First-principles data

Crystal & Symmetry & Theory & Remark & Result \\
\hline
LaCuO3 & R-3c & MACE-MPA-0 (machine-learned potential) & without LO-TO splitting & maximum zone-center phonon frequency (no LO-TO splitting) 498 cm-1 \\
PtTiO$_4$ & #109 & SevenNet-l3i5 (machine-learned potential) & - & K$_0$ 224 GPa \\
Tl$_2$HSCl & #99 & DFT-PBEsol & - & min. optical phonon freq. at Γ (imag. as negative) -260.2 cm-1 \\
Y2Fe2Ga & Immm & DFT-HSE06 & doubtful & mean atomic volume 21 Å^3/atom \\